Calculated properties

| compound | functional | remark | base-10 logarithm of the forward reaction rate constant in s⁻¹ at 200 °C | base-10 logarithm of the forward reaction rate constant in s⁻¹ at 300 °C | base-10 logarithm of the forward reaction rate constant in s⁻¹ at 400 °C | log10 k$_b$ (s⁻¹ per site, unit coverages) at 300 °C |
|---|---|---|---|---|---|---|
| elementary step Ir(cyclo[CCHCHCHCH])(C$_2$H$_4$)$_2$(ads) → Ir(C$_2$H$_4$)$_2$(ads) + cyclo[CCHCHCHCH](ads) on the Ir(111) surface | harmonic transition-state theory on RPBE//rev-vdW-DF2 | the saddle has no imaginary mode on a rigid slab; the saddle is mainly another motion than the bond's breaking | 6.7 | 8.0 | 8.9 | 10.9 |